Calculated properties

Task: estimate the r2SCAN on r2SCAN+rVV10 geometries result for a C atom (in C6H18HfN3; bonded to 3 H and N; one of 6 alike) of the adsorbed product of the step O-H* + HfCp(NMe2)3 → O-Hf(NMe2)3* + CpH on hydroxylated monoclinic HfO2(-111), with 2.3 terminal OH and 2.3 bridging OH per nm² (coverage 0.76 per nm²) (remark: the product may have lower forms).
Answer: ground-state partial charge on C from Bader analysis 0.37 e, net Bader charge of the core-ionized carbon atom, core-hole charge included -0.74 e, core-hole-induced increase in the adsorbate's Bader electron count (overestimates CT) 0.18 and peak-to-peak variation of the initial-state carbon 1s shift among like atoms 0.19 eV

Task: estimate the HSE06 on r2SCAN geometries result for a Zn atom (bonded to 4 O; 3.62 Å from the defect) at interstitial H (charge -1; as a hydroxyl; nearest metals Zn at 2.5 Å, Zn at 2.5 Å, Zn at 2.7 Å, Zn at 3.2 Å and Zn at 3.6 Å) in amorphous InGaZnO4 of low density (5.53 g/cm³) (remark: such values missed their lab check; a learned potential made the glass; it may ionize in a larger cell; metals trap two of the electrons, and in HSE06 such forms are almost never as stable as charge +1; includes a lasting rearrangement of the glass).
Answer: ⁶⁷Zn quadrupole coupling constant (C_Q) -14.7 MHz

Task: estimate the B2GP-PLYP-D3(BJ)//ωB97X-D3(BJ) result for gaseous GaCl2Br (name: bromodichlorogallium) (remark: not checked against measurements).
Answer: adiabatic IE 10.83 eV, vertical first electron affinity 0.55 eV, adiabatic electron affinity 1.92 eV and anion VDE 3.15 eV

Q: What does DD-PBE0 on HSE06 geometries give for an O atom occupying a C lattice site paired with a vacant Si site in 4H-SiC (4H, charge state +1, S = 3/2, hexagonal C and quasi-cubic Si sites, approximately Cs symmetry) (remark: a state with opposed spins is lower; not HSE06's ground state)?
A: The total spin population on the C atoms is 2.78 electrons, the total spin population on the O atoms is 0.02 electrons and the total spin population on the Si atoms is 0.20 electrons.

Task: estimate the r2SCAN+rVV10 result for a surface Rh atom (bonded to 9 Rh, and to C and Mg of the adsorbate; 0.2 Å above the adsorbate-free surface's top heavy atom) beside intact adsorbed MgCp2 on Rh(111) (clean surface) (1.01 nm⁻² coverage) (remark: partly dissociated, with a bond stretched by over 18%; at best metastable, as a reacted form is lower).
Answer: shortest Rh–Rh bond length 2.66 Å, largest bonded Rh–Rh distance 2.78 Å, surface–adsorbate Rh–C bond length 2.36 Å and surface–adsorbate Rh–Mg bond length 2.73 Å

Task: estimate the HSE06 on r2SCAN geometries result for a Zn atom (bonded to 4 O; 2.41 Å from the defect) at an O vacancy holding two H (charge +2; as one H on metal and a hydroxyl; the missing O was bonded to 3 In; nearest metals In at 2.1 Å, In at 2.2 Å, In at 2.9 Å, Zn at 3.5 Å and In at 3.6 Å) in amorphous In-Zn mixed oxide with a molar In-to-Zn ratio of 1:5 (remark: such values missed their lab check; a learned potential made the glass).
Answer: ⁶⁷Zn quadrupole coupling constant (C_Q) -16.9 MHz

Task: estimate the PBEsol ΔSCF on r2SCAN+rVV10 geometries result for a C atom (in C6H13S; bonded to 2 H, C and S) of reacted HexSH (split into C6H13S (on Mo) and H (on Mo)) on Mo(110) (clean surface) (0.89 nm⁻² coverage) (remark: its lab check passed, but had no case like this; other products may be lower).
Answer: binding energy E_b of the carbon 1s level with respect to the Fermi energy after calibration to one experimental line 284.97 eV

Q: What does scalar-relativistic r2SCAN give for an isolated neutral Be–Te atom pair (lowest electronic state found, unrestricted calculation)?
A: The net number of unpaired spins at a separation of 0.125 Å is 2, the net number of unpaired spins at a separation of 0.15 Å is 0.00, the net number of unpaired spins at a separation of 0.2 Å is 0.00, the net number of unpaired spins at a separation of 0.25 Å is 0.00, the net number of unpaired spins at a separation of 0.3 Å is 0.00 and the net number of unpaired spins at a separation of 0.35 Å is 0.00.

Task: estimate the BEEF-vdW on rescaled rev-vdW-DF2 geometries result for Ir(111) with subsurface interstitial O (adsorbate density 10.3 O nm⁻² (6/cell), lowest-energy subsurface position of the weakest-bound atom for depths down to 2.15 Å, remaining adsorbates on the surface) (remark: the same calculation in rev-vdW-DF2 missed its lab check on pure metals).
Answer: energy with respect to surface-adsorbed O 1.96 eV

Q: What does RPBE//r2SCAN+rVV10 give for the ligand transfer F* + SiCl2(CH3)2 → Cl* + SiFCl(CH3)2, which hands Cl to a top Si atom (originally bonded to 3 O and 1 F) on α-cristobalite SiO2(101) with 4.9 F per nm² (1.63 nm² cell) (remark: r2SCAN+rVV10 missed its lab check on barriers)?
A: The energy barrier from the adsorbed state is 2.09 eV, the transition state energy with respect to the separated reactants is 2.32 eV, the reverse barrier height referenced to the adsorbed products is 2.02 eV and the overall barrier height with desorption, max(E_j − E_i) for state j after state i is 2.32 eV.

Task: estimate the a collision-limit estimate on PBE0-D3(BJ) result for the gas-phase reaction AlH2(OH) → AlH2 + OH (remark: not checked against measurements).
Answer: maximum possible log10 k∞ at 200 °C, k∞ in s⁻¹ -39.6, maximum possible log10 k∞ at 300 °C, k∞ in s⁻¹ -29.7 and maximum possible log10 k∞ at 400 °C, k∞ in s⁻¹ -22.7

Q: What does optB88-vdW//rev-vdW-DF2 give for the reaction Ru(EtCp)(dmpd)* + O* → Ru(cyclo[C(CHCH3)CHCHCHCH])(dmpd)* + OH* on Ru(0001) (dmpd: 2,4-dimethylpentadienyl) (remark: the same calculation in rev-vdW-DF2 missed its lab check; an adsorbed state has a lower form, perhaps behind a barrier; no saddle, and the path may rise further)?
A: The proposed-path barrier height with the reactants adsorbed far apart as the zero of energy is 1.43 eV.

Task: estimate the r2SCAN+rVV10 result for the etch step HBr(g) → Br (on 3 Au) + H (on 1 Au) (HBr breaking its H-Br bond) on Au (111) surface, no adsorbates (cell area 1.16 nm²).
Answer: q_Bader(Br, reacting atom) at the TS -0.29 e and q_Bader(H, reacting atom) at the TS 0.15 e

Q: What does rev-vdW-DF2 give for the band of the symmetric C-H stretch of CH3 bonded to N (2 modes per cell) at the reacting site after the step O-H* + SiMe2(NMe2)2 → O-SiMe2(NMe2)* + HNMe2 on hydroxylated α-Al2O3(0001), with 15.3 bridging OH per nm² (1.4 nm² cell) (remark: such values missed their lab check in r2SCAN+rVV10; the product may have lower forms)?
A: The harmonic band position averaged over modes with intensities as weights is 2859 cm⁻¹.

Q: What does PBE0-D3(BJ) give for gaseous BCl3(NMe3)?
A: The B-Cl bond length (central atom to ligand) is 1.836 Å, the B-N bond length (central atom to ligand) is 1.648 Å, the IAO atomic charge at the B center is 0.12 e and the central-atom B charge from Bader charge analysis is 2.04 e.

Task: estimate the r2SCAN+rVV10 result for rutile-structured TiO2 with 2 gallium substituted for titanium and 1 missing oxygen atom per 8 formula units ((110) film strained to lattice-match MoO2, minimum-energy configuration among those sampled, P1 space group) (remark: not checked against measurements; for one orientation of the dopants).
Answer: calculated bandgap 2.69 eV

Task: estimate the r2SCAN meta-GGA result for H-decorated O vacancy near the interface of amorphous SiO2 on amorphous InGaZnO4 (0.3 Å from interface 1 on the amorphous SiO2 side) (remark: one site in one model; a nearby site is lower; a lower state of another sort isn't counted; the passivant doesn't stay bonded at the defect; binding against interstitial H probably comes from the glass's unlike sites, not an attraction; its depth differs with its charge; not checked against measurements).
Answer: hydrogen binding energy with respect to interstitial H 4.1 Å into amorphous SiO2 (positive = bound), Fermi level in the middle of the amorphous InGaZnO4 band gap 0.51 eV

Task: estimate the PBEsol + dilute-defect thermodynamics result for the nickel silicide NiSi (space group Pnma) (off-stoichiometric, +0.2 at.% Si) (remark: the same calculation in r2SCAN missed its lab check on diffusion in compounds).
Answer: effective activation energy for Si vacancy-mediated diffusion along the a axis at 300 °C (formation + migration) 4.35 eV, effective activation energy for divacancy-mediated diffusion along the a axis at 300 °C (formation + migration) 3.60 eV, Q_eff (E_f + E_m) for diffusion via Ni interstitials, ∥ a, 300 °C 4.56 eV and Q_eff (E_f + E_m) for diffusion via Si interstitials, ∥ a, 300 °C 3.35 eV

Task: estimate the transition-state theory on HSE06-D3(BJ)//r2SCAN+rVV10 with a ωB97M-V cluster correction result for the etch step (*Si)3SiCl + H2O(g) → (*Si)2SiCl(OH) + *SiH (H2O breaking the Si-Si back bond) on Si(111), with one H on each top Si atom (1.15 nm² cell) (remark: r2SCAN+rVV10 missed its lab check on barriers).
Answer: log10 of the forward rate per vacant site (s⁻¹) from the gas at a reactant partial pressure of 1 Torr and 25 °C -30.3, log10 of the forward rate per vacant site (s⁻¹) from the gas at a reactant partial pressure of 1 Torr and 250 °C -16.4, log10 of the forward rate per vacant site (s⁻¹) from the gas at a reactant partial pressure of 1 Torr and 600 °C -8.7 and log10(k/s⁻¹) for barrier crossing from the adsorbed state at 25 °C -24.1

Q: What does r2SCAN meta-GGA give for Ni substituting for Al at the NiAl(110)/Si-terminated 3C-SiC(111) coincidence interface (antisite at the most stable site, one per 1.16 nm², 10:14 coincidence cell, 10.9° rotation, SiC strained by 1.4% and -0.6%) (remark: an idealized interface, with no sites tried inside the SiC)?
A: The shortest Ni-Si bond length at the antisite atom is 2.36 Å, the d_min(Ni-Ni) from the antisite atom is 2.48 Å, the shortest Ni-Al bond length at the antisite atom is 2.51 Å, the shortest Ni-C bond length at the antisite atom is 3.12 Å, the net Bader charge of the antisite Ni is -0.49 e and the Ni antisite Hirshfeld magnetic moment is 0.00 μ_B.

Task: estimate the r2SCAN+rVV10 result for a free-standing (001) film of 6 cation layers cut from polar orthorhombic (Pca21) ZrO2 (polar axis c, with 2 H2O taken up on each face and 1 × (H⁺ taken off on the positive face and H⁺ added on the negative face) per 27 Å² cell) (remark: not checked against measurements).
Answer: avg. O bond length (O CN = 3, negative polar face) 2.11 Å, mean atoms-in-molecules (AIM) charge per O atom bonded to 3 cations at the negative (P−) polar face -1.32 e, avg. O bond length (O CN = 4, negative polar face) 2.20 Å, mean atoms-in-molecules (AIM) charge per O atom bonded to 4 cations at the negative (P−) polar face -1.35 e, average length of the bond from OH to its 1 coordinating metal ion at the negative polar termination 2.16 Å and mean q_Bader of OH bound to 1 cation (P− surface) -0.70 e

Q: What does detailed balance with unit sticking on RPBE//rev-vdW-DF2 give for AlH2(EtCp) adsorbed on Al/Co-terminated CoAl(110) (remark: the same calculation in rev-vdW-DF2 missed its lab check on binding energies; some starts fell apart, so it may be short-lived)?
A: The log10(k_d/s⁻¹) for desorption at 200 °C is -0.6, the log10(k_d/s⁻¹) for desorption at 300 °C is 3.0 and the log10(k_d/s⁻¹) for desorption at 400 °C is 5.5.

Q: What does ωB97M-V//ωB97X-D3(BJ) give for gaseous TaCl2(NH2) (name: amidodichlorotantalum) (remark: not checked against measurements; a ground state's spin is unsure; spin-contaminated)?
A: The vertical IE is 7.53 eV, the adiabatic IE is 7.01 eV, the vertical first electron affinity is 0.72 eV and the adiabatic electron affinity is 0.83 eV.

Q: What does ωB97M-V//r2SCAN+rVV10 give for the reaction N-H* + HfCl4 → N-HfCl3* + HCl at a full inhibitor layer of dichlorodimethylsilane (bound by SiMe2Cl2 + H* → SiC2H6Cl* + HCl; 2.6 per nm²), less one molecule per cell, on amorphous Si3N4 surface with 4.3 NH2 nm⁻² and 4.3 NH nm⁻² (supercell area of 1.16 nm²) (remark: not checked against measurements; its edge-sharing tetrahedra may be unusually reactive; one patch of a glass that a learned potential made; the slab has a lower form)?
A: The reaction energy from the separated reactants to the separated products is -0.30 eV.